At the r²SCAN level, CaTa3S6 (P63/mcm) shows an intraband plasma frequency of 2.24 eV, an rms band velocity at the Fermi level of 3.40 ×10⁵ m/s, a resistivity–mean free path product (ρλ) of 34.6 ×10⁻¹⁶ Ω m², a lowest plasma frequency ωp of 0.97 eV, a maximum plasma energy ħω_p of 2.65 eV and a resistivity scaling figure of merit ρλ for the best axis of 25.3 ×10⁻¹⁶ Ω m². According to r2SCAN + spin-orbit coupling, rhombohedral Cs₆PbBr₈ (R3̄, rhombohedral) has a SOC-induced valence-band spin splitting of 0.00 meV, a linear spin-splitting coefficient for holes of 0.00 eV Å, a spin-splitting energy ΔE (CB) of 0.00 meV and a conduction-band spin-splitting coefficient α of 0.00 eV Å.